| Compound | Case | Functional | Remark | ¹¹⁵In quadrupole coupling C_Q (eQV_zz/h) [MHz] |
|---|---|---|---|---|
| underdense amorphous InGaZnO4 of density 4.75 g/cm³ | In atom (bonded to 6 O; 3.94 Å from the defect) at an O vacancy (charge 0; the missing O was bonded to 3 In; nearest metals In at 1.8 Å, In at 1.9 Å, In at 2.3 Å, Ga at 3.2 Å and Zn at 3.6 Å) | LAK on r²SCAN geometries | such values missed their lab check, which had only other elements; a learned potential made the glass | 246 |